First-principles data

Task: estimate the r2SCAN meta-GGA result for interstitial Li (Li_i) diffusion in Mo3Si in Pm-3n (remark: not checked against measurements).
Answer: Em (3D) 0.46 eV and transition-state solution energy of Li, highest saddle, vs. elemental bulk Li 5.68 eV

Q: What does r2SCAN meta-GGA give for La migration by the vacancy mechanism in BN in F-43m (path: the lowest for long-range travel, on B's site, paired with a vacancy of B, charge -3) (remark: not checked against measurements)?
A: The barrier height for migration is 4.96 eV, the ΔVm (> 0 if the migration barrier rises under compression) is 0.3 Å³, the minimum ∂Em/∂ε_biax over orientations, (001) plane, tensile strain positive is -138 meV/%, the rate of change of the diffusion barrier with equibiaxial tensile strain in the (001) plane, highest value over orientations is 196 meV/%, the lowest (signed) strain coefficient of the migration energy among orientations, under uniaxial tension along [110] is -152 meV/% and the (∂Em/∂ε)_max over orientations, uniaxial stress along [110], tension positive is 186 meV/%.

Task: estimate the RPBE result for diffusion of the pair of substitutional Sb and a vacancy on Si sites in bulk MnP-type NiSi (remark: not checked against measurements).
Answer: migration energy (Em) 1.38 eV

Task: estimate the r2SCAN meta-GGA result for Cr migration by the interstitial mechanism in Si2N2O in Cmc21 (path: the lowest for long-range travel along one line, charge +1) (remark: not checked against measurements).
Answer: barrier height for migration 0.33 eV and ΔVm (> 0 if the migration barrier rises under compression) 6.1 Å³

Q: What does DFT (PBEsol) give for diffusion of the interstitial O in bulk C11b MoSi2 (remark: not checked against measurements)?
A: The migration energy (Em) is 0.87 eV.

Task: estimate the r2SCAN meta-GGA result for Zn migration by the vacancy mechanism in V2AlC in P63/mmc (on Al's site, paired with a vacancy of Al) (remark: not checked against measurements; activation energies built on it missed their lab check).
Answer: in-plane migration barrier, (001) plane 0.83 eV and highest transition-state energy among the impurity hops, referenced to the ground-state impurity–vacancy complex 0.70 eV

Q: What does RPBE on r²SCAN geometries give for Ir migration by the interstitial mechanism in MoP in P-6m2 (remark: not checked against measurements)?
A: The Em (3D) is 1.85 eV and the transition-state solution energy of Ir, highest saddle, vs. elemental bulk Ir is 7.13 eV.

Q: What does r2SCAN meta-GGA give for Ta migration by the vacancy mechanism in NbSi2 in P6222 (on Nb's site, paired with a vacancy of Nb) (remark: not checked against measurements; an upper bound; activation energies built on it missed their lab check)?
A: The Em (3D) is 5.05 eV and the highest transition-state energy among the impurity hops, referenced to the ground-state impurity–vacancy complex is 4.94 eV.

Q: What does r2SCAN meta-GGA give for Mn migration by the vacancy mechanism in TiSi in Pnma (on Ti's site, paired with a vacancy of Ti, axes b < c < a) (remark: not checked against measurements; activation energies built on it missed their lab check)?
A: The migration barrier Em (∥ [010]) is 3.15 eV, the Em (3D), upper bound is 3.62 eV and the highest transition-state energy among the impurity hops, referenced to the ground-state impurity–vacancy complex is 1.96 eV.

Q: What does r2SCAN meta-GGA give for vacancy-assisted Hf migration in RuSi in Pm-3m (occupying the Ru lattice site, associated with a missing Ru atom) (remark: not checked against measurements; an upper bound; activation energies built on it missed their lab check)?
A: The Em (3D) is 3.38 eV and the highest transition-state energy among the impurity hops, referenced to the ground-state impurity–vacancy complex is 2.91 eV.

Task: estimate the r2SCAN meta-GGA result for vacancy-assisted Re migration in W in Pm-3n (occupying the W lattice site, associated with a missing W atom) (remark: not checked against measurements).
Answer: migration barrier Em (∥ [100]) 3.25 eV, Em (3D), upper bound 3.47 eV, highest transition-state energy among the impurity hops, referenced to the ground-state impurity–vacancy complex 3.25 eV and impurity–vacancy binding energy (positive if attractive) 0.10 eV

Task: estimate the PBEsol on r²SCAN geometries result for interstitial Pt (Pt_i) diffusion in NbN in P-6m2 (remark: not checked against measurements).
Answer: in-plane migration barrier, (001) plane 2.27 eV, Em (3D) 2.90 eV, transition-state solution energy of Pt, highest saddle, vs. elemental bulk Pt 13.74 eV, energy of the true interstitial relative to the lowest-energy configuration, in which it occupies a host site 0.59 eV and direct interstitial hopping barrier (no intermediate substitutional configuration) 2.31 eV

Q: What does DFT (PBEsol) give for diffusion of the interstitial Cu along the Σ5 (210)[001] symmetric tilt grain boundary in rock-salt ZrN (remark: not checked against measurements)?
A: The ΔEm ([001]) is 0.98 eV, the ΔEm ([1-20]) is 4.85 eV, the excess migration barrier over bulk for the easiest direction is 0.09 eV and the migration barrier in the easiest direction minus the bulk's, plus the segregation energy is -7.32 eV.

Q: What does HSE06 hybrid DFT give for interstitial Mo (Mo_i) diffusion in zircon-type ZrSiO4 (path: the lowest for long-range travel along one line, charge +2) (remark: not checked against measurements)?
A: The barrier height for migration is 1.09 eV and the ΔVm (> 0 if the migration barrier rises under compression) is 3.1 Å³.

Task: estimate the RPBE result for diffusion of the pair of substitutional Ge and a vacancy on Al sites in bulk L12 Al3Sc (remark: not checked against measurements).
Answer: migration energy (Em) 1.05 eV

Task: estimate the PBEsol on r²SCAN geometries result for Pt migration by the vacancy mechanism in HfC in Fm-3m (on Hf's site, paired with a vacancy of Hf) (remark: not checked against measurements; an upper bound; activation energies built on it missed their lab check).
Answer: Em (3D) 6.17 eV and highest transition-state energy among the impurity hops, referenced to the ground-state impurity–vacancy complex 4.89 eV

Q: What does RPBE on r²SCAN geometries give for Be migration by the vacancy mechanism in HfN in Fm-3m (on N's site, paired with a vacancy of N) (remark: not checked against measurements; activation energies built on it missed their lab check)?
A: The Em (3D) is 3.83 eV and the highest transition-state energy among the impurity hops, referenced to the ground-state impurity–vacancy complex is 3.83 eV.

Task: estimate the r2SCAN meta-GGA result for diffusion of the pair of substitutional S and a vacancy on Al sites along the Σ3 (112)[1-10] symmetric tilt grain boundary in CsCl-type NiAl (remark: not checked against measurements; may depend on the cell's width; the defect's lowest form includes an antisite, and might come apart; a path might leave an antisite behind; a lower path may exist).
Answer: ΔEm ([1-10]) 2.02 eV, ΔEm ([11-1]) 2.19 eV, excess migration barrier over bulk for the easiest direction -0.30 eV and migration barrier in the easiest direction minus the bulk's, plus the segregation energy -0.97 eV

Task: estimate the r2SCAN meta-GGA result for interstitial Ta (Ta_i) diffusion in HfB2 in P6/mmm (remark: not checked against measurements; a lower path may be missing).
Answer: in-plane migration barrier, (001) plane 1.81 eV, Em (3D), upper bound 2.34 eV and direct interstitial hopping barrier (no intermediate substitutional configuration) 2.30 eV

Q: What does r2SCAN meta-GGA give for interstitial In (In_i) diffusion in cubic Sc2O3 in Ia-3 (path: the lowest for long-range travel, charge +1) (remark: not checked against measurements)?
A: The barrier height for migration is 1.45 eV.

Q: What does PBEsol on r²SCAN geometries give for vacancy-assisted Mg migration in Os in P63/mmc (occupying the Os lattice site, associated with a missing Os atom) (remark: not checked against measurements)?
A: The in-plane migration barrier, (001) plane is 3.26 eV, the Em (3D), upper bound is 3.36 eV, the highest transition-state energy among the impurity hops, referenced to the ground-state impurity–vacancy complex is 1.05 eV and the impurity–vacancy binding energy (positive if attractive) is 0.41 eV.

Q: What does RPBE on r²SCAN geometries give for Y migration by the vacancy mechanism in AuAl2 in Fm-3m (on Al's site, paired with a vacancy of Al) (remark: not checked against measurements; activation energies built on it missed their lab check)?
A: The Em (3D) is 0.97 eV and the highest transition-state energy among the impurity hops, referenced to the ground-state impurity–vacancy complex is 0.04 eV.

Q: What does RPBE give for diffusion of the interstitial H along the coincidence interface of RhAl(110) with O-terminated α-quartz SiO2(0001) (matched at 10:6 surface cells, rotated by 0°, SiO2 strained by 0.9% and -1.1%) (remark: the same calculation in r2SCAN missed its lab check; an idealized interface; metastable, as the host can rebuild around the defect)?
A: The ΔEm ([001]) is 1.00 eV, the ΔEm ([1-10]) is 0.92 eV, the excess migration barrier over bulk for the easiest direction is 0.59 eV and the migration barrier in the easiest direction minus the bulk's, plus the segregation energy is -1.24 eV.

Task: estimate the PBEsol on r²SCAN geometries result for vacancy-assisted Co migration in IrSi in Pnma (Si-substitutional, in a pair with V_Si, axes chosen so that c > a > b) (remark: not checked against measurements; an upper bound; activation energies built on it missed their lab check).
Answer: migration barrier Em (∥ [010]) 0.61 eV, Em (3D), upper bound 1.70 eV and highest transition-state energy among the impurity hops, referenced to the ground-state impurity–vacancy complex 0.33 eV

Task: estimate the optB86b-vdW on r²SCAN geometries result for Bi migration by the vacancy mechanism in TaN in P-6m2 (on N's site, paired with a vacancy of N) (remark: not checked against measurements; a structure wasn't relaxed in its final electronic state; activation energies built on it missed their lab check).
Answer: in-plane migration barrier, (001) plane 4.26 eV, Em (3D), upper bound 5.79 eV and highest transition-state energy among the impurity hops, referenced to the ground-state impurity–vacancy complex 3.56 eV

Q: What does r2SCAN meta-GGA give for vacancy-assisted Hf migration in RuAl in Pm-3m (starting from Hf_Ru + V_Ru, lowest-energy pair with Hf moved to the Al site) (remark: not checked against measurements; an upper bound; activation energies built on it missed their lab check)?
A: The Em (3D) is 2.67 eV and the highest transition-state energy among the impurity hops, referenced to the ground-state impurity–vacancy complex is 1.91 eV.

Task: estimate the r2SCAN meta-GGA result for vacancy-assisted Re migration in RuTi in Pm-3m (occupying the Ru lattice site, associated with a missing Ru atom) (remark: not checked against measurements; activation energies built on it missed their lab check).
Answer: Em (3D) 4.78 eV and highest transition-state energy among the impurity hops, referenced to the ground-state impurity–vacancy complex 4.78 eV

Q: What does PBEsol on r²SCAN geometries give for vacancy-assisted Rh migration in MoC in P-6m2 (occupying the C lattice site, associated with a missing C atom) (remark: not checked against measurements; an upper bound; activation energies built on it missed their lab check)?
A: The in-plane migration barrier, (001) plane is 2.87 eV, the Em (3D), upper bound is 4.61 eV and the highest transition-state energy among the impurity hops, referenced to the ground-state impurity–vacancy complex is 1.15 eV.

Q: What does RPBE on r²SCAN geometries give for vacancy-assisted vanadium migration in Ti3SiC2 in P63/mmc (occupying the Si lattice site, associated with a missing Si atom) (remark: not checked against measurements; activation energies built on it missed their lab check)?
A: The in-plane migration barrier, (001) plane is 0.95 eV and the highest transition-state energy among the impurity hops, referenced to the ground-state impurity–vacancy complex is 0.95 eV.

Task: estimate the optB86b-vdW on r²SCAN geometries result for vacancy-assisted Be migration in WC in P-6m2 (occupying the W lattice site, associated with a missing W atom) (remark: not checked against measurements; activation energies built on it missed their lab check).
Answer: in-plane migration barrier, (001) plane 3.41 eV, Em (3D), upper bound 4.10 eV and highest transition-state energy among the impurity hops, referenced to the ground-state impurity–vacancy complex 0.63 eV

Q: What does RPBE give for diffusion of the pair of substitutional Sb and a vacancy on Si sites along the (211) twin boundary in C11b WSi2 (remark: not checked against measurements)?
A: The ΔEm ([1-20]) is 2.21 eV, the ΔEm ([21-5]) is 2.21 eV and the excess migration barrier over bulk for the easiest direction is 1.23 eV.

Q: What does optB86b-vdW on r²SCAN geometries give for Co migration by the vacancy mechanism in Ni2Si in Pnma (on Ni's site, paired with a vacancy of Ni, axes b < a < c) (remark: not checked against measurements; activation energies built on it missed their lab check)?
A: The migration barrier Em (∥ [010]) is 1.29 eV, the upper bound on the migration barrier within the (100) plane is 1.69 eV, the Em (3D), upper bound is 1.84 eV and the highest transition-state energy among the impurity hops, referenced to the ground-state impurity–vacancy complex is 1.29 eV.